Calculated properties

Within HSE06 on r²SCAN+rVV10 geometries, P21/c ZrO$_2$ with 12.5% of the cations replaced by Ga, charge-balanced by O vacancies at 3.12% site concentration (clamped to the polar phase's (001) plane at +2% biaxial strain, in its own lowest orientation, one quasi-random Zr28Ga4O62 cell) (remark: not checked against measurements) is found to have a computed bandgap energy (counting any defect levels) of 5.14 eV.
Within HSE06 on r²SCAN+rVV10 geometries, the 180° domain wall on (100) in polar orthorhombic (Pca21) Hf0.5Zr0.5O2 (with the tetragonal pattern reversed and the polar layers in register, cations ordered in planes that alternate along c, at -1% biaxial strain across the polar axis) (remark: not checked against measurements) is found to have a computed bandgap energy (of a single domain, on the supercell's k-mesh) of 5.64 eV, a computed bandgap energy (with the walls, on the supercell's k-mesh) of 5.51 eV, a ΔE$_{VBM}$ relative to a single domain of 0.14 eV and a ΔE$_{CBM}$ (vs. single domain) of 0.00 eV.
monoclinic P21/c Hf$_{0.5}$Zr$_{0.5}$O$_2$ doped with 6.25% Ti on the cation sites (clamped to the polar phase's (001) plane at -1% biaxial strain, in its own lowest orientation, one quasi-random Hf15Zr15Ti2O64 cell) was studied in HSE06 on r²SCAN+rVV10 geometries (remark: not checked against measurements), where its computed bandgap energy (counting any defect levels) equals 4.78 eV.
Within DFT (LDA), layered hexagonal (held flat) ZnO with Be on 4.17% of the cation sites (stress-free, one quasi-random Zn46Be2O48 cell) (remark: the same calculation in HSE06 missed its lab check) is found to have a computed bandgap energy (counting any defect levels) of 1.20 eV.
polar orthorhombic (Pca21) HfO2 with Si on 6.25% of the cation sites (clamped to the polar phase's (111) plane at 0% biaxial strain, in its own lowest orientation, one quasi-random Hf30Si2O64 cell) was studied in DFT-PBEsol (remark: not checked against measurements), where its computed bandgap energy (counting any defect levels) equals 4.35 eV.
wurtzite AlN with Zn on 16.7% of the cation sites and Si on 16.7% of the cation sites (stress-free, one quasi-random Al32Zn8Si8N48 cell, lowest unconstrained path found for polarization reversal in 48 formula units) was studied in HSE06 on r²SCAN+rVV10 geometries, where its computed bandgap energy (at the transition state) equals 3.66 eV.
Within r²SCAN+rVV10, rock salt ZnO with Cd on 41.7% of the cation sites (stress-free, one quasi-random Zn28Cd20O48 cell) (remark: the same calculation in HSE06 missed its lab check) is found to have a computed bandgap energy (counting any defect levels) of 0.57 eV.
antipolar orthorhombic (Pbca) HfO2 with Be on 9.38% of the cation sites and compensating vacancies on 4.69% of the O sites (stress-free, one quasi-random Hf29Be3O61 cell) was studied in DFT (LDA) (remark: not checked against measurements), where its computed bandgap energy (counting any defect levels) equals 3.94 eV.
Within HSE06 on r²SCAN+rVV10 geometries, polar orthorhombic ZrO$_2$ (space group Pca2_1) with 6.25% of the cations replaced by Sc and 3.12% of the anions replaced by F (stress-free, one quasi-random Zr30Sc2O62F2 cell, lowest unconstrained path found for polarization reversal in 32 formula units) is found to have a computed bandgap energy (at the transition state) of 5.46 eV.
Within DFT-r2SCAN, polar orthorhombic ZrO$_2$ (space group Pca2_1) with 3.12% of the cations replaced by La and 1.56% of the anions replaced by Cl (stress-free, one quasi-random Zr31LaO63Cl cell) (remark: not checked against measurements) is found to have a computed bandgap energy (counting any defect levels) of 4.22 eV.
TiO$_2$ in the rutile structure with In on 2 of the Ti sites and 1 O site left vacant in 12 formula units (lowest arrangement found, stress-free, space group Pm) was studied in HSE06 on r²SCAN+rVV10 geometries (remark: not checked against measurements; the rutile cell can't hold a distortion that may lower it), where its computed bandgap energy equals 3.55 eV.
Within HSE06 on r²SCAN+rVV10 geometries, wurtzite AlN doped with 50% Sc on the cation sites ((0001) film at 0% biaxial strain, one quasi-random Al24Sc24N48 cell) (remark: this method missed its lab check) is found to have a computed bandgap energy (counting any defect levels) of 3.60 eV.
Within HSE06 on r²SCAN+rVV10 geometries, monolayer PtS2 on a polar monolayer of CuInP2S6 (√3×√3 on 1×1 cells, rotated by 30°, the polar layer strained to fit, the polar layer's dipole away from PtS2, which lies on its side without the Cu) (remark: not checked against measurements) is found to have a computed bandgap energy of 2.58 eV.
Within r²SCAN+rVV10, Sr$_2$TiO$_4$:La,Sc (RP structure, 2 La_Sr and 2 Sc_Ti per 4 f.u.) (lowest arrangement found, stress-free, space group Pc) (remark: not checked against measurements) is found to have a computed bandgap energy of 3.43 eV.
Within HSE06 on r²SCAN+rVV10 geometries, o-HfO$_2$ (Pca2₁, polar) ((001) film at -1% biaxial strain, uniform polarization reversal through the tetragonal structure) is found to have a computed bandgap energy (at the transition state) of 6.43 eV.
tetragonal (P42/nmc) HfO$_2$:Sr with Sr at a cation-site fraction of 3.12% and compensating V_O at an O-site fraction of 1.56% (clamped to the polar phase's (001) plane at -3% biaxial strain, in its own lowest orientation, one quasi-random Hf31SrO63 cell) was studied in HSE06 on r²SCAN+rVV10 geometries (remark: not checked against measurements; the tetragonal cell is distorted, and is tetragonal only on average), where its computed bandgap energy (counting any defect levels) equals 5.83 eV.